First-principles data

Q: What does HSE06 give for monoclinic Sr5N2Se2 (#12) (under an applied pressure of 4 GPa)?
A: The calculated bandgap energy is 1.66 eV.

Q: What does HSE06 give for tetragonal LaCr2Si2 (#139) (remark: not the ground state)?
A: The calculated bandgap energy is 0.00 eV.

Task: estimate the PBEsol result for triclinic Ag2CdSiS3Te (#1).
Answer: calculated bandgap energy 1.00 eV

Q: What does r²SCAN give for monoclinic Pb4Cd2Se3Te3 (#8) (under an applied pressure of 1.5 GPa)?
A: The calculated bandgap energy is 0.47 eV.

Q: What does HSE06 give for orthorhombic PdCN2 (#63) (at the lattice parameters of NiCN2) (remark: doubtful: a missing or small moment may come from starting with too little spin, or none)?
A: The calculated bandgap energy is 0.00 eV.

As measured, Xe (solid, Fm-3m) has a band gap of 9.33 eV.
Q: What does evGW@r²SCAN give for Xe (Im-3m)?
A: The calculated bandgap energy is 10.64 eV.

Q: What does r²SCAN give for Ba2PtAl (R3m)?
A: The calculated bandgap energy is 0.00 eV.

Task: estimate the GAM result for tetragonal Zr2ScFe2Cu (#107) (under biaxial strain of +3.6% in the (110) plane, other dimensions fixed).
Answer: calculated bandgap energy 0.00 eV

Q: What does mTASK give for tetragonal TiMnTe8 (#89)?
A: The calculated bandgap energy is 0.00 eV.

Q: What does GW (G0W0 from r²SCAN) give for Sn2BiNbO6 (R3)?
A: The calculated bandgap energy is 3.02 eV.

Q: What does HISS give for hexagonal W2TiSe6 (#187)?
A: The calculated bandgap energy is 0.22 eV.

Q: What does HSEsol give for orthorhombic Au3Sb2 (#72)?
A: The calculated bandgap energy is 0.00 eV.

Task: estimate the r²SCAN result for orthorhombic In2AlSb3 (#69).
Answer: calculated bandgap energy 0.00 eV

Q: What does evGW0@r²SCAN give for trigonal PbCdSe2 (#156)?
A: The calculated bandgap energy is 1.60 eV.

Q: What does HSEsol give for tetragonal TaIr3Al2 (#123)?
A: The calculated bandgap energy is 0.00 eV.

Q: What does HSE06 give for trigonal Ta2W3Ru4 (#164)?
A: The calculated bandgap energy is 0.00 eV.

Task: estimate the AM05 result for orthorhombic HfSnO4 (#31) (+2% axial strain in the [001] direction).
Answer: calculated bandgap energy 2.33 eV

Task: estimate the r²SCAN result for tetragonal Ta4CrFe3 (#139) (I4/mmm-ordered, unlike-pair fraction 42%).
Answer: calculated bandgap energy 0.00 eV

Q: What does HSE06+D3(BJ) give for SnTe2 (P63mc)?
A: The calculated bandgap energy is 0.00 eV.

Task: estimate the r²SCAN result for monoclinic FeMn2Ni (#10).
Answer: calculated bandgap energy 0.00 eV

Q: What does r²SCAN give for tetragonal Pt5Ni2 (#139) (+1% axial strain in the [110] direction)?
A: The calculated bandgap energy is 0.00 eV.

Q: What does DD-RSH-CAM give for Al6N5As (R3) (-1% biaxial strain in the (0001) plane)?
A: The calculated bandgap energy is 3.64 eV.

Q: What does HSEsol give for SnW2O8 (P-3m1)?
A: The calculated bandgap energy is 5.58 eV.

Q: What does evGW@r²SCAN give for O3-NaScO2?
A: The calculated bandgap energy is 7.80 eV.